First-principles data

Q: What does G0W0@ωB97X-D3(BJ)//ωB97X-D3(BJ) give for gaseous InH2(tBu) (name: (tert-butyl)dihydridoindium) (remark: not checked against measurements)?
A: The binding energy of occupied level 8, counted from the highest, with levels of like energy grouped is 15.7 eV, the binding energy of occupied level 9, counted from the highest, with levels of like energy grouped is 17.9 eV, the binding energy of occupied level 10, counted from the highest, with levels of like energy grouped is 22.2 eV, the binding energy of occupied level 11, counted from the highest, with levels of like energy grouped is 24.1 eV, the binding energy of occupied level 12, counted from the highest, with levels of like energy grouped is 24.4 eV and the binding energy of occupied level 13, counted from the highest, with levels of like energy grouped is 25.2 eV.

Task: estimate the G0W0@ωB97X-D3(BJ)//ωB97X-D3(BJ) result for gaseous ZnCl2(NMe3) (name: dichloro(trimethylamine)zinc) (remark: not checked against measurements).
Answer: binding energy of occupied level 8, counted from the highest, with levels of like energy grouped 14.5 eV, binding energy of occupied level 9, counted from the highest, with levels of like energy grouped 15.3 eV, binding energy of occupied level 10, counted from the highest, with levels of like energy grouped 17.0 eV, binding energy of occupied level 11, counted from the highest, with levels of like energy grouped 17.0 eV, binding energy of occupied level 12, counted from the highest, with levels of like energy grouped 17.3 eV and binding energy of occupied level 13, counted from the highest, with levels of like energy grouped 17.5 eV

Q: What does G0W0@ωB97X-D3(BJ)//ωB97X-D3(BJ) give for gaseous SiHBr2I (name: dibromoiodosilane) (remark: not checked against measurements)?
A: The binding energy of occupied level 8, counted from the highest, with levels of like energy grouped is 21.7 eV, the binding energy of occupied level 9, counted from the highest, with levels of like energy grouped is 24.5 eV and the binding energy of occupied level 10, counted from the highest, with levels of like energy grouped is 25.2 eV.

Task: estimate the G0W0@ωB97X-D3(BJ)//ωB97X-D3(BJ) result for gaseous [InF3]2 (name: indium trifluoride dimer) (remark: not checked against measurements).
Answer: binding energy of occupied level 8, counted from the highest, with levels of like energy grouped 16.9 eV, binding energy of occupied level 9, counted from the highest, with levels of like energy grouped 18.1 eV, binding energy of occupied level 10, counted from the highest, with levels of like energy grouped 18.5 eV, binding energy of occupied level 11, counted from the highest, with levels of like energy grouped 27.0 eV, binding energy of occupied level 12, counted from the highest, with levels of like energy grouped 27.4 eV and binding energy of occupied level 13, counted from the highest, with levels of like energy grouped 35.9 eV

Task: estimate the G0W0@ωB97X-D3(BJ)//ωB97X-D3(BJ) result for gaseous Sn(NMe2)2 (name: bis(dimethylamido)tin) (remark: not checked against measurements).
Answer: binding energy of occupied level 8, counted from the highest, with levels of like energy grouped 14.9 eV, binding energy of occupied level 9, counted from the highest, with levels of like energy grouped 15.3 eV, binding energy of occupied level 10, counted from the highest, with levels of like energy grouped 16.5 eV, binding energy of occupied level 11, counted from the highest, with levels of like energy grouped 19.7 eV, binding energy of occupied level 12, counted from the highest, with levels of like energy grouped 20.1 eV and binding energy of occupied level 13, counted from the highest, with levels of like energy grouped 22.6 eV

Task: estimate the G0W0@ωB97X-D3(BJ)//ωB97X-D3(BJ) result for gaseous SnMe(OH)3 (name: trihydroxo(methyl)tin) (remark: not checked against measurements).
Answer: binding energy of occupied level 8, counted from the highest, with levels of like energy grouped 17.9 eV, binding energy of occupied level 9, counted from the highest, with levels of like energy grouped 23.2 eV and binding energy of occupied level 10, counted from the highest, with levels of like energy grouped 30.3 eV

Q: What does G0W0@ωB97X-D3(BJ)//ωB97X-D3(BJ) give for gaseous Ga(OEt)3 (name: triethoxogallium) (remark: not checked against measurements)?
A: The binding energy of occupied level 8, counted from the highest, with levels of like energy grouped is 14.8 eV, the binding energy of occupied level 9, counted from the highest, with levels of like energy grouped is 15.5 eV, the binding energy of occupied level 10, counted from the highest, with levels of like energy grouped is 15.5 eV, the binding energy of occupied level 11, counted from the highest, with levels of like energy grouped is 16.3 eV, the binding energy of occupied level 12, counted from the highest, with levels of like energy grouped is 16.8 eV and the binding energy of occupied level 13, counted from the highest, with levels of like energy grouped is 20.3 eV.